{"formula": "TlP5 (thallium pentaphosphide)", "sg": "Pmc21, no. 26", "case": "conduction-band electrons", "xc": "r2SCAN + SOC", "highest power factor normalised by the relaxation time at room temperature [×10¹⁰ W/(m K² s)]": 8.7, "highest power factor normalised by the relaxation time at 600 K [×10¹⁰ W/(m K² s)]": 19, "highest power factor normalised by the relaxation time at 900 K [×10¹⁰ W/(m K² s)]": 26}
{"formula": "Tb3WB7", "sg": "Cmcm", "case": "electrons", "xc": "HSE06", "highest power factor normalised by the relaxation time at room temperature [×10¹⁰ W/(m K² s)]": 7.6, "highest power factor normalised by the relaxation time at 600 K [×10¹⁰ W/(m K² s)]": 16, "highest power factor normalised by the relaxation time at 900 K [×10¹⁰ W/(m K² s)]": 14}
{"formula": "CaIn2O4 (calcium indium oxide)", "sg": "Cmcm, no. 63", "case": "valence-band holes", "xc": "r2SCAN + SOC", "highest power factor normalised by the relaxation time at room temperature [×10¹⁰ W/(m K² s)]": 29, "highest power factor normalised by the relaxation time at 600 K [×10¹⁰ W/(m K² s)]": 41, "highest power factor normalised by the relaxation time at 900 K [×10¹⁰ W/(m K² s)]": 43}
{"formula": "KAuSe", "sg": "Cmcm", "case": "electrons", "xc": "r2SCAN + SOC", "maximum S²σ/τ at room temperature for abs(S) ≥ 100 μV/K [×10¹⁰ W/(m K² s)]": 5.6, "maximum S²σ/τ at 600 K for abs(S) ≥ 100 μV/K [×10¹⁰ W/(m K² s)]": 19}